First-principles data

r2SCAN+rVV10 predicts that Os-doped 2H-WS2 (P63/mmc) with 4.17% of W sites substituted (7.7×10²⁰ cm⁻³) (bulk layered crystal, periodic array of neutral dopants, at the undoped r2SCAN+rVV10 lattice, site symmetry mm2) (remark: not checked against measurements) has a lattice strain Δc/c₀ at zero stress of -0.065 %, a linear strain transverse to c on releasing the cell constraint of 0.088 %, a Δa/a per unit doping concentration of 0.48 Å^3 and a calculated lattice-strain contribution to the doping-induced band gap change of -0.004 eV.